Simulation summary

Compound; Case; Theory; Remark; Energy of substitutional Ta paired with an Ru-site vacancy, relative to the lowest-energy Ta state there [eV]
Ta diffusion along the coincidence interface of Ru(0001) with Ta-terminated WC-type TaN(0001); matched at 16:13 surface cells, rotated by 13.9°, TaN strained by 2.2% and 2.2%; RPBE; "the same calculation in r2SCAN missed its lab check; an idealized interface; metastable, as the host can rebuild around the defect"; 1.31